DFT results

* Ca4MnGe in P4/nmm, (001) facet: r2SCAN surface energy 0.4 J/m2
* Hf2AlSi2 in Immm: r2SCAN formation energy -0.7 eV/atom
* Sc3MoN4 in P2/c, gap: HSE06, wavelength: 589, thickness: 500: r2SCAN with independent particles and HSE06's gap, where absorption reaches 1 per μm (remark: by direct transitions alone, 0.44 eV above the indirect gap) photon energy at which absorption reaches 1 per μm 1.72 eV
* Ru3RhSb9Te3 in R3, temperature: 300, grain: 50: Boltzmann equation in r2SCAN mean lattice thermal conductivity at 300 K by the Boltzmann equation in r2SCAN 11.87 W/(m K), lattice thermal conductivity in its worst direction at 300 K by the Boltzmann equation in r2SCAN 11.67 W/(m K), ratio of the best direction's lattice thermal conductivity to the worst's at 300 K by the Boltzmann equation in r2SCAN 1.05, mean width of the phonons, as a share of their frequency, at 300 K by the Boltzmann equation in r2SCAN 0.27 %, share of the lattice thermal conductivity that is tunnelling between modes at 300 K by the Boltzmann equation in r2SCAN 0.86 %, mean lattice thermal conductivity in r2SCAN at 300 K in grains of 50 nm 3.5 W/(m K)
* TaMoRe2 in Fm-3m: r2SCAN, from the optical spectrum plasma energy of the free electrons 5.79 eV
* La15Al15HfSnO48 in R3, (10-14) facet: r2SCAN surface energy 1.5 J/m2
* SiTe in R3m: r2SCAN+rVV10 density 5.22 g/cm³, energy above competing phases 316 meV/atom, cohesive energy 3.43 eV/atom, states at Fermi level 0.03 per eV per atom
* Rb6BaSnNb6O21 in R3: PBEsol largest longitudinal piezoelectric stress coefficient 8.52 C/m², largest longitudinal piezoelectric strain coefficient 178.7 pC/N, largest longitudinal piezoelectric voltage coefficient 85.2 mV m/N, largest piezoelectric shear coefficient 354.1 pC/N, hydrostatic piezoelectric coefficient 26.2 pC/N, largest coupling of a longitudinal thickness vibration 50.4 %
* Hf2V2O9 in Cmce, temperature: 300: Boltzmann equation in r2SCAN+U mean lattice thermal conductivity in r2SCAN+U at 300 K 3.24 W/(m K), lattice thermal conductivity in its worst direction at 300 K by the Boltzmann equation in r2SCAN+U 2.78 W/(m K), ratio of the best direction's lattice thermal conductivity to the worst's at 300 K by the Boltzmann equation in r2SCAN+U 1.34, mean width of the phonons, as a share of their frequency, in r2SCAN+U at 300 K 3.1 %, share of the lattice thermal conductivity that is tunnelling between modes at 300 K by the Boltzmann equation in r2SCAN+U 16.23 %
* Na3Mg6ScP6O24 in R-3c, element: Mg: a learned potential, harmonic, on a structure that the potential relaxed and DFT didn't lowest optical phonon at Γ (negative if imaginary) by a learned potential 31 cm⁻¹, highest phonon at Γ without the LO shift by a learned potential 1171 cm⁻¹, lowest phonon among the waves that double the cell (negative if imaginary) by a learned potential 49 cm⁻¹, most imaginary phonon (negative, or 0 if there is none) by a learned potential 0 cm⁻¹, top of the phonon spectrum by a learned potential 1192 cm⁻¹, mean phonon frequency by a learned potential 485 cm⁻¹
* KCa3Al3Ge3O14 in Cm: r2SCAN formation energy -2.7 eV/atom
* Tl2Cu2SiSe4 in Ibam: HSE06 magnetic moment 0.0 μB/atom
* Ta2V4O9 in R-3c: r2SCAN+U calculated band gap 1.3 eV
* NaSb5Te8 in P2/m, temperature: 600, bands: hse06, carriers: holes, doping: 19: strained cells' levels (r2SCAN, without spin-orbit coupling) holes' deformation potential 3.9 eV
* ZnAlAsS in R3m: r2SCAN magnetic moment 0.0 μB/atom
* CsHgScSe3 in P3m1: HSEsol calculated least direct gap 1.79 eV, calculated band gap with spin-orbit coupling 1.65 eV, density 5.98 g/cm³, energy above competing phases 68 meV/atom